DFT results

With DFT-PBE, we obtain for a neutral B interstitial in Na5CoSO2 (P4/mmm) (36-atom cell, from the pure elements) a formation energy of 2.1 eV. With DFT-PBEsol, we obtain for a neutral Fe vacancy in L10 NiFe (32-atom cell, Fe-rich) a formation energy of 2.0 eV. With DFT-PBE, we obtain for a neutral H interstitial in MgO (Fm-3m) (32-atom cell, Mg-rich) a formation energy of 3.8 eV. Calculations on a neutral Ge vacancy in GeSi11 (P3m1) (48-atom cell, Si-rich) with DFT-PBEsol (remark: doubtful: it includes the strain energy of another functional's geometry) yield a formation energy of 3.2 eV. With SevenNet-l3i5 (machine-learned potential), we obtain for a neutral N interstitial in In4CN3 (Pm-3m) (32-atom cell, from the pure elements) a formation energy of -0.9 eV. Calculations on a neutral Zn vacancy (3-fold site) in rhombohedral Zn$_2$PBr (#160) (28-atom cell, from the pure elements) with DFT-PBEsol yield a formation energy of 2.4 eV. With DFT (LDA), we obtain for a neutral Mo vacancy in hexagonal TaMoS$_4$ (#187) (24-atom cell, from the pure elements) (remark: doubtful: it includes the strain energy of another functional's geometry) a formation energy of 7.0 eV. With r2SCAN+rVV10, we obtain for neutral O at an interstitial site in trigonal HfZrS$_4$ (#164) (under +1.5% of biaxial strain in the (0001) plane, 24-atom cell, from the pure elements) (remark: doubtful: it includes the strain energy of another functional's geometry) a formation energy of -1.3 eV. Calculations on a neutral Ba vacancy in Ba2ZrSnO6 (Fm-3m) (40-atom cell, from the pure elements) with DFT-r2SCAN (remark: doubtful: it includes the strain energy of another functional's geometry) yield a formation energy of 9.8 eV. Calculations on a neutral S antisite on the Pt site in monoclinic HfPtSSe$_3$ (#6) (24-atom cell, from the pure elements) with PBE+D3(BJ) yield a formation energy of 2.0 eV. With PET-MAD-S 1.6 (machine-learned potential), we obtain for a neutral C antisite on the N site in rhombohedral TiNbCN (#160) (28-atom cell, from the pure elements) a formation energy of 1.5 eV. With DFT-PBEsol, we obtain for a neutral Pt vacancy in L10 PtPd (under -0.5% of biaxial strain in the (001) plane, 32-atom cell, Pd-rich) a formation energy of 1.5 eV.